Computed values

Formula	Space group	Case	Method	Remark	Lowest resonant phonon-scattering frequency (sharp or broad, from the scattering phase shifts) [THz]
germanium-I	-	Pt interstitial, zero net charge	r2SCAN + T-matrix	not checked against measurements	1.2
3C-silicon carbide	F4̄3m	Sn incorporated on the C sublattice, zero net charge	PBEsol (partly with r2SCAN force constants) + T-matrix	not checked against measurements	3.7
cubic boron nitride	F4̄3m	Cu incorporated on the B sublattice, charge state -1, 1 unpaired electron	HSE06 (partly with r2SCAN force constants) + T-matrix	not checked against measurements; the defect's scattering is probably a little low; a charged defect's resonance can depend on the cell's size; leaves out scattering by the defect's spin or reorientation; rough, as its electronic state depends on the k-points; the force constants are rough	4.8